Computed values

| Formula | Case | Theory | Remark | Segregation energy from a substitutional site in bulk Cu (negative if bound) (most stable site) [eV] |
|---|---|---|---|---|
| Bi at the Σ7 (321)[-111] symmetric tilt grain boundary in fcc Cu | one solute atom per 0.96 nm² | DFT (PBEsol) | the same calculation in r2SCAN missed its lab check | -1.26 |